Computed values

When C$_{2}$NbSi [#156] is calculated with r2SCAN, the a-axis length is 3.206 Å, the c-axis length is 16.46 Å, the density is 4.930 g/cc and the average nearest-neighbor distance ⟨d$_{NN}$⟩ is 1.963 Å.

When zinc silicon nitride (ZnSiN$_{2}$) [#156] is calculated with SevenNet-l3i5 (machine-learned potential), the bulk modulus K is 180 GPa.

We ran RPBE on Co$_{3}$Si$_{3}$VZr$_{2}$ [#38] and found that its electronic DOS in a window of about ±0.2 eV centered on the Fermi energy is 0.773 states/eV per atom.

When BaSrTi2O6 [Cm] (+4.5% biaxial strain in the (001) plane, other dimensions held) is calculated with r2SCAN, the static dielectric constant κ is 337.9. Experimentally, unstrained Ba0.5Sr0.5TiO3 (alloy, Pm-3m) has a static permittivity of 1908 (at 1 kHz).